DFT results

tetragonal Sc$_4$RuAg$_3$ (No. 123) by HSE06 hybrid DFT (remark: without LO-TO splitting) -> ω$_{max}$(Γ) 309 1/cm
hexagonal WZrC$_2$ (No. 174) by HSE03 -> atomic volume 12.0 A^3/atom
tetragonal Hf$_3$VCN$_2$ (No. 107) by DFT (PBEsol) -> lowest ω$_{opt}$(Γ) (< 0 if imaginary) 135.8 1/cm, ρ$_{ab}$ (phonon-limited, 300 K) 61.13 μΩ-cm, c-axis ρ$_e$-ph at 300 K 82.28 μΩ-cm, dimensionless electron–phonon coupling λ$_{el}$-ph 0.634, electron mean free path at 300 K 2.498 nm
FePtRhGe (F-43m) by HISS (remark: doubtful) -> atomic volume 14.0 A^3/atom
Cs2Rb2KNa3S4 (Fmm2) by DFT-LDA -> directionally averaged hole effective mass (harmonic mean) 1.671 m₀, formation energy referenced to the P4mm phases of CsRbNa$_2$S$_2$ and CsRbK$_2$S$_2$ 12.72 meV/atom
tetragonal ordered ZnS$_{0.5}$Se$_{0.5}$ (No. 122), -1% biaxial strain in the (110) plane by Stillinger-Weber (force field) -> atomic volume 21.2 A^3/atom
tetragonal Nb$_2$Ru (No. 140) by DFT (PBEsol) -> elastic tensor component C$_{33}$ 294.2 GPa, elastic tensor component C$_{44}$ 36.07 GPa, Poisson's ratio (Hill) 0.407, longitudinal sound speed in the polycrystalline material 5.366 km s⁻¹, aggregate shear-wave velocity V$_S$ 2.122 km s⁻¹, Θ$_D$ (elastic) 279.2 K
tetragonal AgCuMgSnTe$_4$ (No. 82), +2% uniaxial strain along [001], other dimensions held by WC -> computed energy band gap 0.00 eV
hexagonal Zr$_2$MoC (No. 187) by r2SCAN+SOC -> DOS within ~0.2 eV of E$_F$ 0.905 states/eV per atom
MgTe (F-43m), -1.2% uniaxial strain along [001] by r2SCAN meta-GGA -> total energy per atom referenced to zero strain 0.320 meV/atom, uniaxial stress σ (positive in tension) -0.256 GPa
trigonal BaAg$_2$Te$_2$ (No. 164) by DFT (PBEsol) (remark: without LO-TO splitting) -> ω$_{max}$(Γ) 124 1/cm
tetragonal EuCuCoP$_2$ (No. 119) by MACE-MPA-0 (machine-learned potential) -> VRH shear modulus G 56.56 GPa, Young's modulus (Voigt–Reuss–Hill average) 139.5 GPa, elastic tensor component C$_{11}$ 206.5 GPa, elastic tensor component C$_{12}$ 55.51 GPa, elastic tensor component C$_{13}$ 59.88 GPa, elastic tensor component C$_{33}$ 87.56 GPa
In3GaSbAs3 (Amm2), +3.6% biaxial strain in the (100) plane, other dimensions held by DFT (PBEsol) -> computed energy band gap 0.00 eV
tetragonal Ca$_4$AsSbO (No. 107) by r2SCAN meta-GGA -> computed energy band gap 1.50 eV
tetragonal NaCdAsO$_4$ (No. 82), on the lattice of NaZnAsO4 by r2SCAN meta-GGA -> low-frequency dielectric constant 7.1
ScGaAl2N4 (Pmm2), +4.5% biaxial strain in the (001) plane by vdW-DF2 -> total energy per atom referenced to zero strain 29.25 meV/atom, mean in-plane stress (negative in compression) 8.025 GPa
LiLa2AuO2Te2 (P-4m2), -0.75% biaxial strain in the (001) plane by DFT (PBEsol) -> atomic volume 20.8 A^3/atom
orthorhombic CaIr$_2$Ge$_2$ (No. 69) by r2SCAN meta-GGA -> DOS within ~0.4 eV of E$_F$ 0.274 states/eV per atom, maximum zone-centre vibrational frequency of the computational cell 276.9 1/cm
orthorhombic Pt$_5$Ag (No. 65) by EAM (force field) (remark: without LO-TO splitting) -> ω$_{max}$(Γ) 183 1/cm
orthorhombic RbKCsTiOF$_5$ (No. 44) by HSE06 hybrid DFT -> computed energy band gap 6.30 eV
orthorhombic Ra$_2$SrS$_3$ (No. 71) by DD-PBE0 -> computed direct gap E$_g$,dir 3.888 eV
tetragonal LuSc$_3$N$_4$ (No. 123) by r2SCAN meta-GGA -> lowest ω$_{opt}$(Γ) (< 0 if imaginary) 147.4 1/cm
rhombohedral Sc$_2$In$_2$AlN$_5$ (No. 160) by r2SCAN meta-GGA -> atomic volume 11.3 A^3/atom
YCo2Ge2 (I4/mmm), +3% biaxial strain in the (001) plane, other dimensions held by HSE06 hybrid DFT -> DOS within ~0.2 eV of E$_F$ 0.251 states/eV per atom, total energy per atom referenced to zero strain 27.73 meV/atom, mean in-plane stress (negative in compression) 9.024 GPa